DFT results

Sn2Ge9Si (space group P3m1), Sb substituting for Ge (site 7 of 9), 1 in 36 by OFR2 (remark: doubtful: it includes the strain energy of another functional's geometry) -> substitution energy 0.52 eV
Na2AgP (space group Cmcm), Ca substituting for Na, 1 in 16 by DFT (r2SCAN) -> substitution energy -0.44 eV